1. h-BN in P63/mmc, B on N's site next to Mg on B's site, at the measured lattice, charge 0, spin 1/2, about C1 symmetry, nucleus: N with 3 B at 1.45 Å, 3.09 Å from the atom with the most spin: DD-PBE0 on HSE06 geometries isotropic hyperfine parameter A_iso of ¹⁴N 3.86 MHz, dipolar hyperfine coupling T of ¹⁴N (A∥ = A_iso + 2T) 1.12 MHz, ¹⁴N NQCC -0.08 MHz, N↑ − N↓ in the atom's Voronoi cell 0.021 electrons
2. hexagonal GaN, F–Cd defect pair (F_N–Cd_Ga), charge 0, spin 1/2, about C1 symmetry, nucleus: N with 4 Ga at 1.95 to 1.96 Å, 1.96 Å from the atom with the most spin: HSE (remark: this charge is never the stable one) isotropic hyperfine parameter A_iso of ¹⁴N 12.0 MHz, dipolar hyperfine coupling T of ¹⁴N (A∥ = A_iso + 2T) 1.44 MHz, ¹⁴N NQCC 0.17 MHz, quadrupole asymmetry parameter 0.83, N↑ − N↓ in the atom's Voronoi cell 0.030 electrons, PAW-sphere s spin population of the atom 0.004 electrons
3. wurtzite AlN in P63mc, B on Al's site next to Mg on Al's site, charge +1, spin 1, about Cs symmetry, nucleus: N with 3 Al at 1.91 Å and 1 Mg at 2.35 Å, 5.21 Å from the atom with the most spin: r2SCAN on HSE06 geometries (remark: in a test radical the isotropic part was over 25% off the all-electron value) isotropic hyperfine parameter A_iso of ¹⁴N 16.1 MHz, dipolar hyperfine coupling T of ¹⁴N (A∥ = A_iso + 2T) 13.8 MHz
4. β-Si3N4, Hg-for-Si substitution (Hg_Si), charge -3, spin 1/2, about Cs symmetry, nucleus: N with 2 Si at 1.64 Å and 1 Hg at 2.42 Å, 2.42 Å from the atom with the most spin, mean of 2 alike: HSE (remark: this charge is never the stable one) isotropic hyperfine parameter A_iso of ¹⁴N 4.60 MHz, dipolar hyperfine coupling T of ¹⁴N (A∥ = A_iso + 2T) 1.89 MHz, ¹⁴N NQCC -1.66 MHz, quadrupole asymmetry parameter 0.45, N↑ − N↓ in the atom's Voronoi cell 0.035 electrons, PAW-sphere s spin population of the atom 0.002 electrons